Calculated properties

Calculations on a regular O atom near the interface of SiO2 on Si0.75Ge0.25(001) strained to Si (0.5 Å into the amorphous SiO2 from interface 1, total charge +1, reaction: H in a bond of the channel → H on the interface's O) with r²SCAN (remark: one path at one site in one model; the reactants have a lower arrangement; not checked against measurements) yield a forward barrier height of 1.45 eV and a reaction energy, ΔE of 0.20 eV.
With r²SCAN+rVV10//rev-vdW-DF2, we obtain for the reaction Zn(C2H5)2(g) + 1/2 [CoCl2]2(g) → Co(s) + ZnCl2(g) + C2H4(g) + C2H6(g) (remark: this method missed its lab check, putting depositions too far uphill) an E_elec(products) − E_elec(reactants) of -1.73 eV, a Gibbs free energy of reaction at 200 °C and 1 bar partial pressure of each gas of -2.50 eV, a Gibbs free energy of reaction at 300 °C and 1 bar partial pressure of each gas of -2.65 eV and a Gibbs free energy of reaction at 400 °C and 1 bar partial pressure of each gas of -2.80 eV.
With RPBE, we obtain for IrO2 (iridium oxide) (P42/mnm) (rutile structure, shear on the (110) plane in the [001] direction, remaining stresses relaxed to zero) a τ_true at shear strain γ = 21% of 20.6 GPa, a τ_true at shear strain γ = 24.5% of 23.2 GPa and a τ_true at shear strain γ = 28% of 25.3 GPa.
With r²SCAN+rVV10 on r²SCAN geometries, we obtain for the recoil ejection of HfBr from the surface of initially bare monoclinic HfO2(-111), then modified (O replaced by 2 Br: 3.1 per nm²) (kick along the outward normal to the group HfBr as a whole with ligands that it shared with its neighbours, which has 4 Hf-O, 1 Hf-Br and 1 Br-Hf bonds to the surface and whose Hf lies 2.50 Å below the highest atom, 1.31 nm² cell at 0 K) (remark: not checked against measurements) a frozen-geometry removal energy E_rem of neutral HfBr of 19.91 eV.
With r²SCAN, we obtain for a Be_Si center in Ti5Si3 (pentatitanium trisilicide) (P63/mcm) (remark: not checked against measurements) a Be impurity formation energy, referenced to bulk Be and bulk Si of 1.98 eV.
With RPBE//r²SCAN+rVV10, we obtain for the reaction Me* → CH2* + H* (ligand's decomposition on a metal; following CH4 → Me* + H) on uncovered W(110) surface (A = 1.13 nm² per surface cell) an activation energy E_a of 0.60 eV and a reverse activation energy of 0.85 eV.
Calculations on the gas-phase reaction Hf(CH3O)4 + PH3 → Hf(CH3O)3(PH2) + CH3OH with ωB97X-D3(BJ) yield a singlet TS entropy relative to isolated reactants (T = 298 K, p = 1 bar) of -143.1 J/(mol K) and a ZPVE term in the enthalpy barrier for the singlet channel with respect to infinitely separated reactants of -0.1 kJ mol⁻¹.
Calculations on interstitial argon atom at a 30° Shockley partial dislocation in Si (silicon) (Fd-3m) (Burgers vector 1/6⟨112⟩, line along ⟨110⟩, glide plane (111), core structure: glide set, with its core atoms paired along the line, one defect per 15.4 Å of line) with r²SCAN (remark: not checked against measurements) yield a +1/0 charge-state transition energy in the bulk crystal, away from the dislocation, referenced to the bulk valence band edge of 0.21 eV and a 0/-1 charge-state transition energy in the bulk crystal, away from the dislocation, referenced to the bulk valence band edge of 0.75 eV.
Calculations on a Ga atom (bonded to 4 O at 1.85 to 1.91 Å) in amorphous InGaO_x (In/Ga = 2/1) (quenched, defect-free, sample ID 5) with r²SCAN (remark: such values missed their lab check; a learned potential made the glass) yield a quadrupole interaction constant C_Q of the ⁷¹Ga nucleus of -16.5 MHz and an EFG asymmetry parameter η of 0.74.
Calculations on CH3 adsorbed on Al-terminated RuAl(100) precovered with 22.3 Ru per nm² (1.07 nm² cell) with RPBE//rev-vdW-DF2 (remark: the same calculation in rev-vdW-DF2 missed its lab check on clean surfaces; the surface itself rearranges; the layer rearranges into a lower form than its reference; the layer is metastable) yield a chemisorption or physisorption energy (negative if bound) of -2.23 eV and an E_ads − E_ads(clean surface), positive if weaker of -0.20 eV.
With r²SCAN, we obtain for the recoil ejection of H from the surface of reconstructed amorphous SiO2 surface with free OH, with 5.5 HF/nm² added (kick along the outward normal to the H atom and not to its ligands, which has 1 H-F bond to the surface or its ligands and lies 2.42 Å below the highest atom, 1.45 nm² cell at 0 K) (remark: not checked against measurements; a learned potential made the glass) an unrelaxed binding energy of H (cost of removal as a neutral atom, all atoms fixed) of 6.04 eV.
With r²SCAN, we obtain for Cl migration by the interstitial mechanism in MoP (P-6m2) (on the way Cl takes a site of P and pushes that atom out, at the highest saddle for diffusion in three dimensions, Cl next to 3 P and 4 Mo, host P displaced off the lattice sites) a shortest chlorine-phosphorus distance of 2.11 Å, a shortest chlorine-molybdenum distance of 2.18 Å, a Cl offset from the closest perfect-lattice P position (a vacancy) of 1.51 Å and a chlorine hopping distance of 2.29 Å.
Calculations on the aqueous cleavage of the Sn-O bond of Sn(OH)F2-OSn(OH)3 (a cluster model of SnO2) by HF2⁻ (3 further explicit waters, etchant at 1 mol/L, a path on which the metal first binds the new group) with r²SCAN-D4/SMD//B3LYP-D4 (remark: this method missed its lab check; the change with temperature is unreliable; the metal has fewer neighbors than in many solids, so may react far more easily than its film; the metal may hold too few waters; ωB97M-V's barriers on metals are below measured ones; forms with a further bridge, which can be much lower, were left out) yield a log10 of the reaction rate per bond in 1/s from the Eyring equation at 80 °C with 1 M etchant of 1.2.
With HSE, we obtain for the (Ti_Si + Cl_C) complex in 4H-silicon carbide (4H polytype, charge -1, spin 1, on the quasi-cubic site of C and the quasi-cubic site of Si, about Cs symmetry, nucleus: Si with 4 C at 1.82 to 1.94 Å, 2.69 Å from the atom with the most spin, mean of 2 alike) (remark: the isotropic part lacks core polarization) an eigenvalue of A(²⁹Si) closest to zero of -7.69 MHz, a middle principal silicon-29 HFC value by magnitude of -8.01 MHz and a largest-magnitude principal component of A(²⁹Si) of -9.10 MHz.
Calculations on *HCOOH → *HCOO + *H over Rh(100) with r²SCAN+rVV10//rev-vdW-DF2 (remark: not checked against measurements) yield a reaction energy relative to isolated adsorbed species, without coadsorbate interactions of -0.82 eV.
Calculations on a F_O center in rhombohedral lanthanum aluminate (R-3c) with DD-RSH-CAM (remark: this charge state isn't settled) yield a d_NN(F–Al) at q = +1 of 2.02 Å and an off-centre displacement of the F atom at charge +1 of 0.01 Å.